Calculated properties

compound & functional & remark & result \\
\hline
β-Ga2O3/β-Al0.25Ga1.75O3 on β-AlGaO3(001) & a dielectric-dependent hybrid + spin-orbit coupling & - & electron barrier from the first layer into the second 0.199 eV; theoretical first layer's gap 5.256 eV; theoretical second layer's gap 5.453 eV \\
K0.5Ag0.5Ta0.75Nb0.25O3/PbTiO3 on SrTiO3(001) & a dielectric-dependent hybrid + spin-orbit coupling & this method failed a lab check: barrier for electrons & electron barrier from the first layer into the second 0.023 eV \\
Ga$_{0.5}$In$_{0.5}$As/Ga$_{0.375}$In$_{0.625}$As heterojunction, coherently strained to (001)-oriented InP & HSE06 + spin-orbit coupling & - & electron barrier from the first layer into the second -0.086 eV; hole barrier from the first layer into the second -0.030 eV; theoretical first layer's gap 0.652 eV; theoretical second layer's gap 0.536 eV \\
In$_{0.125}$Al$_{0.875}$As$_{0.0625}$P$_{0.9375}$/In$_{0.0625}$Ga$_{0.9375}$P$_{0.6875}$Sb$_{0.3125}$ heterojunction, coherently strained to (001)-oriented GaAs & HSE06 + spin-orbit coupling & - & electron barrier from the first layer into the second 0.584 eV; hole barrier from the first layer into the second -1.051 eV; theoretical first layer's gap 1.947 eV; theoretical second layer's gap 1.480 eV \\